Calculated properties

crystal & case & method & remark & E_detach (one atom to an isolated adatom) [eV] \\
\hline
4-atom Ag cluster on clean Ge(100), p(2×2) asymmetric-dimer reconstruction & lowest-energy structure found, unreacted with the surface & r2SCAN+rVV10 & this method missed its lab check; may include a change of the surface itself; an atom lies within the surface & 0.68 \\